Task: estimate the LAK on r²SCAN geometries result for a Ga atom (bonded to 4 O; 3.43 Å from the defect) at an O vacancy (charge +2; the missing O was bonded to 1 Ga and 2 Zn; nearest metals Zn at 2.1 Å, Zn at 3.1 Å, Zn at 3.3 Å, Zn at 3.4 Å and In at 3.4 Å) in low-density non-crystalline InGaZnO4 (mass density 5.24 g/cm³) (remark: such values missed their lab check; a learned potential made the glass; includes a lasting rearrangement of the glass).
Answer: ⁷¹Ga quadrupolar coupling constant C_Q -8.2 MHz

Q: What does LAK on r²SCAN geometries give for a Ga atom (with a share of the trapped electrons; neighbours O at 1.83, 1.93 and 1.94 Å; nearest metal Ga at 2.58 Å; 1.51 Å from the defect) at an O vacancy (charge 0; the missing O was bonded to 3 Ga; nearest metals Ga at 1.4 Å, Ga at 1.5 Å, Ga at 2.1 Å, Ga at 3.2 Å and Ga at 3.3 Å) in a-Ga-Zn-O (cation ratio Ga:Zn = 5:1) (remark: such values missed their lab check; a learned potential made the glass)?
A: The ⁷¹Ga quadrupolar coupling constant C_Q is -23.5 MHz and the asymmetry parameter of the nuclear quadrupole interaction is 0.46.

Task: estimate the HSE06 on r²SCAN geometries result for a Ga atom (bonded to 5 O at 1.84 to 2.28 Å) in amorphous Ga2O3 (defect-free, quenched sample 1) (remark: such values missed their lab check; a learned potential made the glass; the sign means little, as η is near 1).
Answer: ⁷¹Ga quadrupolar coupling constant C_Q -22.4 MHz

Task: estimate the LAK on r²SCAN geometries result for a Ga atom (bonded to 4 O; 3.35 Å from the defect) at an O vacancy (charge +2; the missing O was bonded to 1 Ga and 2 Zn; nearest metals Zn at 2.4 Å, Zn at 2.6 Å, Ga at 2.8 Å, Ga at 3.4 Å and Ga at 3.4 Å) in amorphous indium gallium zinc oxide with an atomic ratio of In:Ga:Zn = 1:3:2 (remark: such values missed their lab check; a learned potential made the glass).
Answer: ⁷¹Ga quadrupolar coupling constant C_Q 9.7 MHz

Task: estimate the r2SCAN result for a Ga atom (bonded to 4 O at 1.82 to 1.88 Å) in amorphous indium gallium zinc oxide with an atomic ratio of In:Ga:Zn = 3:1:2 (defect-free, quenched sample 5) (remark: such values missed their lab check; a learned potential made the glass).
Answer: ⁷¹Ga quadrupolar coupling constant C_Q 22.9 MHz and asymmetry parameter of the nuclear quadrupole interaction 0.08

Q: What does r2SCAN give for a Ga atom (bonded to 4 O; 3.37 Å from the defect) at interstitial H (charge -1; as a hydroxyl; nearest metals Ga at 2.5 Å, Ga at 2.5 Å, Ga at 2.7 Å, Ga at 3.0 Å and Ga at 3.1 Å) in a-In-Ga-O (cation ratio In:Ga = 1:5) (remark: such values missed their lab check; a learned potential made the glass; metals trap two of the electrons, and in HSE06 such forms are almost never as stable as charge +1; includes a lasting rearrangement of the glass)?
A: The ⁷¹Ga quadrupolar coupling constant C_Q is -14.1 MHz and the asymmetry parameter of the nuclear quadrupole interaction is 0.53.

Task: estimate the HSE06 on r²SCAN geometries result for a Ga atom (bonded to 4 O at 1.82 to 1.85 Å) in amorphous In-Ga-Zn oxide (In:Ga:Zn = 2:1:3) (defect-free, quenched sample 2) (remark: such values missed their lab check; a learned potential made the glass; the sign means little, as η is near 1).
Answer: ⁷¹Ga quadrupolar coupling constant C_Q -7.9 MHz

Q: What does LAK on r²SCAN geometries give for a Ga atom (bonded to 5 O; 3.04 Å from the defect) at interstitial H (charge +1; as a hydroxyl; nearest metals Zn at 2.3 Å, Zn at 2.5 Å, In at 2.7 Å, Ga at 2.9 Å and Ga at 3.0 Å) in amorphous indium gallium zinc oxide with an atomic ratio of In:Ga:Zn = 2:2:1 (remark: such values missed their lab check; a learned potential made the glass; includes a lasting rearrangement of the glass)?
A: The ⁷¹Ga quadrupolar coupling constant C_Q is -10.3 MHz.

Task: estimate the LAK on r²SCAN geometries result for a Ga atom (bonded to 4 O; 3.89 Å from the defect) at an O vacancy holding one H (charge -1; as H on metal; the missing O was bonded to 1 In, 1 Ga and 1 Zn; nearest metals In at 2.2 Å, In at 2.6 Å, Ga at 3.3 Å, Zn at 3.6 Å and Ga at 3.8 Å) in amorphous In-Ga-Zn oxide (In:Ga:Zn = 2:1:1) (remark: such values missed their lab check; a learned potential made the glass; it may ionize in a larger cell; metals trap two of the electrons, and in HSE06 such forms are almost never as stable as charge +1; includes a lasting rearrangement of the glass).
Answer: ⁷¹Ga quadrupolar coupling constant C_Q -19.4 MHz

Task: estimate the LAK on r²SCAN geometries result for a Ga atom (bonded to 5 O; 3.58 Å from the defect) at an O vacancy holding two H (charge +2; as one H on metal and a hydroxyl; the missing O was bonded to 1 Ga and 3 Zn; nearest metals Zn at 1.8 Å, Zn at 1.9 Å, Zn at 2.1 Å, Ga at 2.4 Å and In at 3.4 Å) in amorphous indium gallium zinc oxide with an atomic ratio of In:Ga:Zn = 1:2:1 (remark: such values missed their lab check; a learned potential made the glass).
Answer: ⁷¹Ga quadrupolar coupling constant C_Q 11.5 MHz

Task: estimate the LAK on r²SCAN geometries result for a Ga atom (bonded to 4 O; 3.05 Å from the defect) at an O vacancy holding two H (charge 0; as two H on metals; the missing O was bonded to 1 In, 1 Ga and 1 Zn; nearest metals Ga at 2.2 Å, Zn at 2.2 Å, In at 2.3 Å, Zn at 3.3 Å and Zn at 3.5 Å) in amorphous In-Ga-Zn oxide (In:Ga:Zn = 1:3:6) (remark: such values missed their lab check; a learned potential made the glass).
Answer: ⁷¹Ga quadrupolar coupling constant C_Q 11.1 MHz